{"formula": "CsKIn2Pb2", "sg": "P4mm", "case": "neutral V_K, 24-atom cell", "xc": "r2SCAN", "mean outward relaxation of the nearest neighbours around the defect [Å]": -0.053, "maximum host-atom displacement [Å]": 0.092}
{"formula": "Mo3SnS6Se2", "sg": "P3m1", "case": "neutral V_S (site 6 of 6), 36-atom cell", "xc": "r2SCAN+rVV10", "mean outward relaxation of the nearest neighbours around the defect [Å]": 0.057, "maximum host-atom displacement [Å]": 0.157}